DFT results

| Crystal | Space group | Case | Theory | Remark | Result |
|---|---|---|---|---|---|
| Co3GaAl2 | P4/mmm | Co migration by the interstitial mechanism, path: the easiest | r²SCAN on a learned potential's paths | - | migration energy barrier 0.40 eV |
| CsOH·3H2O | P21/c, no. 14 | Cs-site vacancy, under the most favorable growth conditions for the defect | r²SCAN+rVV10 with HSE06 band edges | further charges may be stable | defect formation energy with EF halfway between the VBM and CBM 0.78 eV |